Simulation summary

crystal	symmetry	system	method	near-Fermi-level density of states (DOS, window half-width ≈ 0.4 eV) [states/eV per atom]
ordered Hf0.5Zr0.5C	R-3m, rhombohedral	neutral zirconium vacancy, 28-atom cell	r2SCAN+SOC	0.287